At the revTPSS level, the (110) facet of AlNaSe<sub>2</sub> (I-42d, #122) (9.4 Å thick layer) shows an ionization energy of 5.64 eV.

According to DFT-PBEsol, the (11-20) facet of GeHgSe (P3m1, #156) (5.9 Å thick layer) has an ionization energy of 4.34 eV.